DFT results

compound	space group	system	theory	remark	result
MgHfTi2O7	C2	neutral Ti vacancy, 33-atom cell	PBEsol	-	net spin magnetisation per cell 4 μ_B; maximum site-projected spin moment 0.897 μ_B
Cs5Br3I2	C2/m	Se substituting for I, 1 in 6	optB86b-vdW	-	net spin magnetisation per cell 0.999 μ_B; maximum site-projected spin moment 0.493 μ_B
Mn2FeInN	P4/mmm	neutral In vacancy, 30-atom cell	HSE03	-	net spin magnetisation per cell 60.67 μ_B; maximum site-projected spin moment 3.719 μ_B
Mg2HgZn5S8	P3m1	P substituting for S (site 3 of 8), 1 in 24	r2SCAN	doubtful	net spin magnetisation per cell 0.210 μ_B; maximum site-projected spin moment 0.060 μ_B
Ta2AlC MAX phase	-	Fe-on-Al substitution, 1 in 8	HSE06	doubtful	net spin magnetisation per cell 3.774 μ_B
NaCaLaF6	P3	neutral F vacancy (next to 1 Ca, 8 F, 2 La and 1 Na), 27-atom cell	r2SCAN	-	net spin magnetisation per cell 1 μ_B; maximum site-projected spin moment 0.087 μ_B
Sr2MnTe2F2	P-4m2	neutral Sr vacancy, 28-atom cell	mBEEF	doubtful	net spin magnetisation per cell 0.444 μ_B; maximum site-projected spin moment 4.328 μ_B
NiTl2OsO6	Fm-3m	neutral Ni vacancy, 40-atom cell	SOGGA	not the ground state; doubtful: the moment doesn't fit the electron count, so bands are partly filled on this k-mesh	net spin magnetisation per cell 5.322 μ_B; maximum site-projected spin moment 1.520 μ_B
CoNiCu	P4mm	neutral antisite Co on the Ni sublattice (next to 4 Cu and 8 Ni), 54-atom cell	r2SCAN	doubtful	net spin magnetisation per cell 46.27 μ_B
Bi2MoO6	P4_2/mnm	Ti-on-Bi substitution, 1 in 8	r²SCAN+rVV10	doubtful: the moment doesn't fit the electron count, so bands are partly filled on this k-mesh	net spin magnetisation per cell 0.891 μ_B; maximum site-projected spin moment 0.255 μ_B
RbNaZnS2	C2/c	neutral Rb vacancy, 30-atom cell	LDA	doubtful	net spin magnetisation per cell 0.000 μ_B; maximum site-projected spin moment 0.000 μ_B
wadsleyite (Mg2SiO4)	-	Sb-on-Si substitution, 1 in 4	PBEsol	-	net spin magnetisation per cell 0.969 μ_B; maximum site-projected spin moment 0.198 μ_B
CoCuIn2	P6/mmm	Cd-on-In substitution (next to 6 Cu), 1 in 18	r²SCAN+rVV10	doubtful	net spin magnetisation per cell 13.19 μ_B
C2NH8Br	P21/m	Ge substituting for N, 1 in 4	rMS-RPBEl	-	net spin magnetisation per cell 0.999 μ_B; maximum site-projected spin moment 0.228 μ_B
ZrFe2Si	Fm-3m	Bi substituting for Si, 1 in 8	PBEsol	doubtful	net spin magnetisation per cell 0.252 μ_B; maximum site-projected spin moment 0.027 μ_B
Sc4NiIn3	P4/mmm	neutral Sc vacancy (13-fold site), 32-atom cell	PBEsol	doubtful	net spin magnetisation per cell 2.691 μ_B
InTeI	C2/m	Se-on-I substitution, 1 in 12	rVV10	-	net spin magnetisation per cell 0.909 μ_B; maximum site-projected spin moment 0.390 μ_B
Sr2RhCoSi2	P-4m2	neutral antisite Co on the Si sublattice, 24-atom cell	PBEsol	doubtful	net spin magnetisation per cell 2.503 μ_B
In2BP3	I-4m2	Zn substituting for In, 1 in 10	PBEsol0	doubtful	net spin magnetisation per cell 0.250 μ_B; maximum site-projected spin moment 0.037 μ_B
akimotoite (MgSiO3)	-	Fe-on-Si substitution, 12.5% Fe	HLE16	-	net spin magnetisation per cell 4 μ_B; maximum site-projected spin moment 3.623 μ_B
HfV2MoO10	Pmn21	Ga substituting for Hf, 1 in 4	r2SCAN	-	net spin magnetisation per cell 1 μ_B; maximum site-projected spin moment 0.419 μ_B
alpha-NiMoO4	C2/m	Sb substituting for Ni (site 2 of 2), 1 in 4	r2SCAN	-	net spin magnetisation per cell 5 μ_B; maximum site-projected spin moment 1.682 μ_B
Mg3Al2Se6	R3	neutral Al self-interstitial, 33-atom cell	r2SCAN	doubtful: the moment doesn't fit the electron count, so bands are partly filled on this k-mesh	net spin magnetisation per cell 0.556 μ_B; maximum site-projected spin moment 0.093 μ_B
Tl3CO3F	P6_3/m	Hg-on-Tl substitution, 1 in 12	PBEsol	doubtful	net spin magnetisation per cell 0.500 μ_B; maximum site-projected spin moment 0.104 μ_B
M-type GdTaO4	-	Rh-on-Ta substitution, 1 in 4	r2SCAN	-	net spin magnetisation per cell 30 μ_B; maximum site-projected spin moment 6.763 μ_B
Cs2Li2HfSe4	C222	Ba-on-Cs substitution, 1 in 8	r²SCAN+D3(BJ)	-	net spin magnetisation per cell 1 μ_B; maximum site-projected spin moment 0.182 μ_B
KAgOsCl6	P1	-	HSEsol	-	net spin magnetisation per cell 6 μ_B; maximum site-projected spin moment 1.349 μ_B
Zr3GeO8	Fmm2	H substituting for O (4-fold site), 1 in 16	r2SCAN	-	net spin magnetisation per cell 1 μ_B; maximum site-projected spin moment 0.247 μ_B
Na4RuH6	R-3c	Ir substituting for Ru, 1 in 4	r2SCAN	doubtful	net spin magnetisation per cell 0.407 μ_B; maximum site-projected spin moment 0.039 μ_B
Co6Ni7Cu	P3m1	Ag-on-Ni substitution (site 6 of 7), 14.3% Ag	AM05	doubtful	net spin magnetisation per cell 13.48 μ_B
H2MnOCl2	Pnma	N-on-O substitution, 1 in 8	LDA	-	net spin magnetisation per cell 39 μ_B; maximum site-projected spin moment 4.796 μ_B
InCdBr3	Pnma	Se substituting for Br (2-fold site), 1 in 24	r2SCAN	-	net spin magnetisation per cell 1 μ_B; maximum site-projected spin moment 0.277 μ_B